| Formula | Case | Method | Remark | Defect passivation energy with chemical potentials set by Br2 molecules (Fermi energy at Si midgap, negative if exothermic) [eV] | ΔE_pass (from HBr, 1/2 H2 released, E_F at Si midgap, negative if exothermic) [eV] |
|---|---|---|---|---|---|
| a Si dangling bond (backed by three O) with added Br near the interface of SiO2 on Si(001) | 3.1 Å into the amorphous SiO2 from interface 1 | HISS | one site in one model; the site was built around H, so may be tight; a lower structure may be missing; not checked against measurements | -3.23 | -2.67 |